Computed values

HSE06+D3(BJ) predicts that AgAu3TeSe (space group Cm) (remark: doubtful: it includes the strain energy of another functional's geometry) has an excess enthalpy over a mechanical mixture of P4mm Ag4TeSe and P4mm Au4TeSe of -17.07 meV/atom.